DFT results

hydroxylated α-cristobalite SiO2(101) (single silanols, 4.9 OH/nm²), reaction O-Ta(NMe2)4* → O-Ta(NMe2)2(NMeCH2)* + HNMe2 (hydrogen transfer between ligands; following O-H* + Ta(NMe2)5 → O-Ta(NMe2)4* + HNMe2; the grafted Ta is bonded to one O of the surface), 1.63 nm² supercell by rev-vdW-DF2//r²SCAN+rVV10 (remark: not checked against measurements; a lower path may exist) → activation energy 1.50 eV, reverse barrier height measured from the adsorbed product state 0.70 eV
otherwise clean Ge(001)-2×1 in which one Ga atom replaces the first atom's dimer partner, reaction Cl* + H* → HCl(g) (recombinative desorption) at neighbouring atoms of two dimers in one row (Ge-Cl and Ge-H), 2.56 nm² surface cell by r²SCAN+rVV10 (remark: this method missed its lab check on barriers; the saddle may be that of another motion) → activation barrier 1.89 eV, reverse reaction barrier relative to the adsorbed product state 0.09 eV